Calculated properties

Within r2SCAN, Pd(Cu) (next to 6 Hf and 3 Zn) in ZnCuHf [P31m] (1 in 9) is found to have a unit-cell parameter a of 6.803 angstrom, a lattice parameter c of 3.540 angstrom, a doped-site bond distance d_avg, averaged over the 9 nearest neighbours of 2.698 angstrom and a change in average atomic volume of 1.028 %.
A free-standing 2D crystal of Ta2PtS4Se2 was studied in PBEsol, where its D(E) averaged from about 0.4 eV below to about 0.4 eV above E_F equals 0.147 states/eV per atom.
Ca(Au) (q = 0) in Al2AuPtCa [P4/nmm] (30-atom cell) was studied in HSE06, where its D(E) averaged from about 0.4 eV below to about 0.4 eV above E_F equals 0.422 states/eV per atom.
Within HSE06, Ta(Hf) (6-fold site) in SnVHf10Sb4 [C2] (1 in 20) is found to have a ΔE_sub of 0.4 eV.
SmRu2P2 [I4/mmm] was studied in PBEsol, where its unit-cell parameter a equals 4.018 angstrom and its lattice parameter c equals 9.889 angstrom.
Within PBEsol, Bi(V) in VRb2As2 [Ibam] (1 in 6) (remark: doubtful: it relaxed to a cell whose proportions differ from the given one's by over 8%) is found to have a total magnetic moment per cell of 4 Bohr magnetons and a maximum site-projected spin moment of 1.127 Bohr magnetons.
Within HSE06, AlInS2(100) [C2] (20.0 Å film) is found to have a calculated direct band gap of 1.635 eV.
Within PBEsol, a sheet of ZrTi2Sn2S10 is found to have an ionization potential of 6.4 eV.
Within PBEsol, Hg(Mg) (q = 0) in Zn2HgMgTe4 [P3m1] (32-atom cell) is found to have a calculated largest eigenvalue gap in the neighborhood of the Fermi level of 0.383 eV and a calculated E_LUMO − E_HOMO of 0.383 eV.
Within PBEsol, a film, in (010) orientation, of Pd3Te2 (about 11 Å thick, with Se for the outermost Te) is found to have a mean NN distance of 2.537 angstrom, a vertical distance between the top and bottom atoms of 8.313 angstrom and a separation between a replacement atom and the closest atom in the rest of the thin film of 2.410 angstrom.
Within PBEsol, Nb3Ta8(110) [C2/m] (8.9 Å film) is found to have a WF of 4.2 eV.
Within BLYP, Zn(Ga) in GaCu4Y [Cmmm] (1 in 6) is found to have a D(E) averaged from about 0.4 eV below to about 0.4 eV above E_F of 0.482 states/eV per atom.
Within PBEsol, Ir2TaYSb2(110) [Pmn21] (12.0 Å film) is found to have a surface energy per unit area of 1.9 J/m2.
Sr4Ag [I4/m] was studied in PET-OMat-S (machine-learned potential), where its lowest Γ-point phonon frequency excluding acoustic modes (imaginary reported as negative) equals 40.30 cm^-1.
Rh3Ti2(001) [I4/mmm] (14.9 Å film) was studied in PET-OMAD-S (machine-learned potential), where its surface energy per unit area equals 1.7 J/m2.
Within r2SCAN, Pt3Fe2(010) [Fdd2] (12.9 Å film) (remark: doubtful: the cells may differ in a second way, such as a distortion that only some of them made, so their differences needn't come from the stated change) is found to have a D(E) averaged from about 0.2 eV below to about 0.2 eV above E_F of 0.738 states/eV per atom, a spin polarization around the Fermi energy of -54.71 % and a maximum site-projected spin moment of 3.338 Bohr magnetons.
Within vdW-DF-C09, a film, in (0001) orientation, of Fe6MgGe4 (about 13 Å thick (on the ordered crystal's own axes), with Pb for the outermost Ge) is found to have a net spin moment of 0.9 μ_B/atom.
Pb4Se3Te(110) [P4/mmm] (12.4 Å film) was studied in HSE06, where its EA equals 3.3 eV.
Within PBEsol, Ti3ZrC2S2(11-20) [P3m1] (6.5 Å film) is found to have a mean NN distance of 2.161 angstrom, a separation of the film's two opposite outermost atomic planes of 5.486 angstrom and a shortest nearest-neighbor distance of 2.039 angstrom.
Within LDA, V(S) (q = 0) in GaInSSe [Pmn21] (32-atom cell) is found to have a calculated largest eigenvalue gap in the neighborhood of the Fermi level of 0.481 eV and a calculated E_LUMO − E_HOMO of 0.481 eV.
Within HISS, Ca(K) (12-fold site) in Ru2K4OCl10 [I4/mmm] (25% Ca) (remark: doubtful: the cells may be in different spin or electronic states, so their differences needn't come from the stated change) is found to have a calculated largest eigenvalue gap in the neighborhood of the Fermi level of 2.708 eV and a calculated E_LUMO − E_HOMO of 2.708 eV.
Within HSE06, Ir5Cr(010) [Cmmm] (11.4 Å film) is found to have a net spin moment of 0.2 μ_B/atom.
Within PBEsol+DMFT, Hf(Cr) (q = 0) in Cr2ZrHf2N5 [R-3m] (40-atom cell) is found to have a largest long-lived d-shell local moment in the paramagnetic state of 2.669 Bohr magnetons and a maximum equal-time d-shell moment of 2.957 Bohr magnetons.
Within r2SCAN+D3(BJ), Sb(Sn) (site 4 of 6) in Sn2GeSi [Pm] (1 in 12) is found to have a ΔE_sub of 0.6 eV.